We ran r²SCAN+rVV10 on Rb2PtAs2 (Cmcm) and found that its degree of elongation of the equilibrium particle shape is 1.988, its particle flatness (Wulff model) is 1.04, its percentage area of the main crystallographic form in the equilibrium habit is 38 %, its weighted surface energy of the Wulff shape is 0.40 J/m^2, its E_f of a 5 nm nanoparticle is -0.495 eV/atom and its degree of sphericity of the equilibrium crystal habit is 0.86.
When Cu6InO8 (Fm-3m) is calculated with r²SCAN, the mean atomic volume is 12.7 Å³/atom.
When orthorhombic Sc3AsSe2 (Immm) is calculated with r²SCAN+rVV10, the density is 5.03 g/cm³, the energy relative to competing phases is 5 meV/atom, the energy of cohesion is 5.33 eV/atom and the total DOS at the Fermi energy is 0.48 per eV per atom.
When cubic MnPtZn2 (Fm-3m) is calculated with r²SCAN, the largest atom-resolved magnetic moment is 3.91 μB, the saturation magnetization is 0.81 T, the absolute DOS spin polarization at EF is 2 % and the energetic preference for ferromagnetism over the lowest-lying alternative ordering is 124 meV per magnetic atom.
When monoclinic KTl2BS3 (P2_1/m) is calculated with r²SCAN+rVV10, the E_f is -0.76 eV/atom.
When GaAl4Sb5 (R3m) is calculated with derived from HSE06, and from the study of doping limits (r²SCAN, against HSE06's band edges), the width of the Fermi-level window between the doping limits is 2.14 eV.
We ran PBEsol on triclinic Tm7TiTa8C16 (P-1) and found that its mean atomic volume is 12.2 Å³/atom.
We ran PBEsol on IrO3 (R-3c) and found that its net spin moment is 0.00 μB/atom.